We ran r2SCAN on the (100) Cl6 Hg1 Mn1 Rb2 surface in Fm-3m, No. 225 (t_film = 14.4 Å) (remark: not the ground state) and found that its CBM depth below vacuum is 5.16 eV.
When the (100) Al4 In1 N5 surface in I-4, No. 82 (t_film = 14.2 Å) is calculated with HSE06, the CBM depth below vacuum is 4.53 eV.
When the (11-20) Sc2 Se1 Si1 surface in R-3m, No. 166 (t_film = 3.8 Å) is calculated with HSE06, the CBM depth below vacuum is 3.67 eV.
When a neutral Br vacancy (next to 2 Ge and 1 Pb) in a sheet of PbGe2Br6 (27-atom cell) is calculated with HSE06, the CBM depth below vacuum is 4.47 eV.
We ran HSE06 on the (100) Bi1 Cs1 Mg1 surface in P4/nmm, No. 129 (t_film = 10.0 Å) and found that its CBM depth below vacuum is 2.29 eV.
When a sheet of RhSbSe4 in C2/m (4 layers) is calculated with r2SCAN+D3(BJ), the CBM depth below vacuum is 4.97 eV.
We ran HSE06+D3(BJ) on a sheet of Ge2 S5 Se5 Sn3 in Cm, No. 8 (1-layer slab) (remark: doubtful) and found that its CBM depth below vacuum is 5.20 eV.
We ran LDA on the (101) surface of Ag2HgBr4 in I-42m (5.4 Å film) and found that its CBM depth below vacuum is 4.57 eV.
We ran PBEsol on the (010) surface of MgCd3S2Te2 in Cm (10.9 Å film) and found that its CBM depth below vacuum is 3.96 eV.
When the (110) Au1 C2 Na1 surface in P4/mmm, No. 123 (t_film = 10.5 Å) is calculated with r2SCAN+D3(BJ), the CBM depth below vacuum is 3.94 eV.
We ran PBEsol on a sheet of TiS2I2 and found that its CBM depth below vacuum is 5.01 eV.
When a (100) film of Pt1 S1 Si1 (around 9 angstroms thick, outermost sulfur swapped out for selenium) is calculated with HSE06, the CBM depth below vacuum is 4.51 eV.
When a sheet of Ge2 Se1 Te1 in Pmc2_1, No. 26 (layer count 3) is calculated with HSE06 (remark: doubtful: the cells may differ in a second way, such as a distortion that only some of them made, so their differences needn't come from the stated change), the CBM depth below vacuum is 3.51 eV.
When the (001) barium indate surface in C2/m, No. 12 (t_film = 11.9 Å) is calculated with HISS, the CBM depth below vacuum is 2.90 eV.
We ran r2SCAN on the (100) Al2 Ga1 P1 Sb2 surface in Imm2, No. 44 (t_film = 4.2 Å) and found that its CBM depth below vacuum is 3.64 eV.
When a sheet of Pb2GeBr6 in P-31m (1 layer) is calculated with r2SCAN+rVV10, the CBM depth below vacuum is 4.06 eV.
When the (100) Br2 Cl4 Cs2 Te1 surface in I4/mmm, No. 139 (t_film = 15.1 Å) is calculated with HSEsol, the CBM depth below vacuum is 3.60 eV.
We ran optB88-vdW on the (100) barium zincate surface in Pna2_1, No. 33 (t_film = 12.6 Å) and found that its CBM depth below vacuum is 1.34 eV.
We ran HSE06@PBE on the (0001) alpha-gallium oxide surface in R-3c, No. 167 (t_film = 6.7 Å) and found that its CBM depth below vacuum is 3.46 eV. In experiments on Ga2O3 (C2/m), the electron affinity is 4 eV.
We ran HISS on the (11-20) surface of CdGeTeO6 in P312 (10.1 Å film) and found that its CBM depth below vacuum is 5.74 eV.
When the (110) surface of Tl2S2Te in Cmc21 (17.8 Å film) is calculated with r2SCAN, the CBM depth below vacuum is 3.55 eV.
We ran PBEsol on the (010) F4 Li1 Mn1 surface in P2_1/c, No. 14 (t_film = 9.3 Å) and found that its CBM depth below vacuum is 5.61 eV.
We ran HISS on the (100) cesium tetrachloroaluminate surface in Pnma, No. 62 (t_film = 5.8 Å) and found that its CBM depth below vacuum is 1.51 eV.
When a substitutional Te impurity at the Br site (next to 2 Ca and 1 Mn) in a sheet of Br6 Ca2 Mn1 (1 of 18 replaced) is calculated with PBEsol (remark: doubtful), the CBM depth below vacuum is 5.32 eV.
When the (11-20) La1 Li2 Na1 P2 surface in P-3m1, No. 164 (t_film = 10.7 Å) is calculated with r2SCAN, the CBM depth below vacuum is 2.57 eV.
When a sheet of Ga2 S1 Se1 in P2/m, No. 10 (layer count 2) is calculated with r2SCAN+D3(BJ), the CBM depth below vacuum is 3.72 eV.
When a sheet of silicon ditelluride is calculated with HSE06, the CBM depth below vacuum is 3.39 eV.
When the (11-20) F6 Mg2 Sr1 surface in P-31m, No. 162 (t_film = 7.9 Å) is calculated with HSEsol, the CBM depth below vacuum is 1.82 eV.
We ran r2SCAN+D3(BJ)-ATM on the (11-20) K5 P2 Rb1 surface in P3m1, No. 156 (t_film = 14.1 Å) and found that its CBM depth below vacuum is 1.90 eV.
When a (11-20) film of MgCu2Se2 (about 8 Å thick (on the ordered crystal's own axes)) is calculated with HSE06, the CBM depth below vacuum is 3.63 eV.
When the (010) La2 Mg1 O6 Zr1 surface in P2_1/c, No. 14 (t_film = 5.8 Å) is calculated with r2SCAN, the CBM depth below vacuum is 1.68 eV.
When the (100) Ba2 F1 In1 O3 surface in P4/nmm, No. 129 (t_film = 6.2 Å) is calculated with optPBE-vdW, the CBM depth below vacuum is 2.89 eV.